Calculated properties

Q: What does r2SCAN ΔSCF on r2SCAN+rVV10 geometries give for a C atom (bonded to 3 H and Si; C-Si 1.86 Å; one of 2 alike) of intact adsorbed SiMe3(NMe2) on dehydrated amorphous SiO2 with strained, exposed Si sites and 1.4 free OH/nm² (adsorbed at an areal density of 0.69/nm²) (remark: not checked against measurements; one small patch, and a learned potential made the glass; the surface is metastable, as it has a lower form)?
A: The C 1s binding energy shift vs. C bound to 3 H and Si in gas-phase DMATMS is 0.84 eV, the ΔBE_initial(C 1s) vs. C bonded to 3 H and Si in SiMe3(NMe2)(g) is 1.51 eV and the final-state (relaxation) part of the C 1s binding-energy shift vs C bound to 3 H and one Si in gaseous (dimethylamino)trimethylsilane is -0.67 eV.

Q: What does PBEsol ΔSCF on r2SCAN+rVV10 geometries give for a C atom (in C6H16HfN2; bonded to 3 H and N; C-N 1.45 Å) of the adsorbed product of the step O-H* + O-Hf(NEtMe)3* → (O)2Hf(NEtMe)2* + HNEtMe (earlier: Hf(NEtMe)4 binds at O-H and loses NEtMe as HNEtMe) on monoclinic HfO2(-111) hydroxylated to 2.3 bridged and 2.3 terminal OH groups/nm² (adsorbed at an areal density of 0.76/nm²) (remark: not checked against measurements; the product may have lower forms)?
A: The C 1s BE shift with respect to C attached to 3 H and one N in gas-phase tetrakis(ethylmethylamino)hafnium is -0.15 eV.

Task: estimate the PBEsol ΔSCF on r2SCAN+rVV10 geometries result for a C atom (in C9H15Pt; bonded to 2 H and C, and to Ru of the surface) of the adsorbed product of the step Pt(MeCp)Me3 → C9H15Pt* + H* (Pt(MeCp)Me3 dissociates at a C-H bond of the ring's methyl) on bare Ru(0001) (coverage 0.99 per nm²) (remark: not checked against measurements; the product may have lower forms).
Answer: core-level C 1s binding-energy shift (relative to C bonded to 3 H and C in gaseous Pt(MeCp)Me3, after adding the adsorbate-free surface's work function) -1.85 eV

Q: What does RPBE ΔSCF on r2SCAN+rVV10 geometries give for a C atom (bonded to 2 H and 2 C; 1.7 Å above the adsorbate-free surface's top heavy atom) of intact adsorbed 3-hexyne on Mo(110)-(2×1) with 0.5 ML of O in threefold hollow sites (adsorbed at an areal density of 0.89/nm²) (remark: not checked against measurements; a bond of the surface opens)?
A: The core-level C 1s binding-energy shift (relative to C bonded to 2 H and 2 C in gaseous hexyne, after adding the adsorbate-free surface's work function) is -1.75 eV.

Q: What does r2SCAN ΔSCF on r2SCAN+rVV10 geometries give for a C atom (in C3H5O2; bonded to 3 H and C) of reacted EtCOOH (split into C3H5O2 (on Al) and H (on O)) on bare alpha-Al2O3 (0001) (adsorbed at an areal density of 0.73/nm²) (remark: not checked against measurements; other products may be lower)?
A: The core-level C 1s binding-energy shift (relative to C bonded to 3 H and C in gaseous EtCOOH) is -0.60 eV, the initial-state part of the C 1s shift (relative to C bonded to 3 H and C in gaseous EtCOOH) is 0.04 eV and the final-state (screening) part of the C 1s shift (relative to C bonded to 3 H and C in gaseous EtCOOH) is -0.64 eV.

Task: estimate the r2SCAN ΔSCF on r2SCAN+rVV10 geometries result for a C atom (bonded to 3 H and C) of intact adsorbed HNEtMe on adsorbate-free Si(100) with buckled Si-Si dimers in a p(2×2) arrangement (adsorbed at an areal density of 0.85/nm²) (remark: not checked against measurements).
Answer: core-level C 1s binding-energy shift (relative to C bonded to 3 H and C in gaseous HNEtMe) 0.04 eV, initial-state part of the C 1s shift (relative to C bonded to 3 H and C in gaseous HNEtMe) 1.68 eV and final-state (screening) part of the C 1s shift (relative to C bonded to 3 H and C in gaseous HNEtMe) -1.64 eV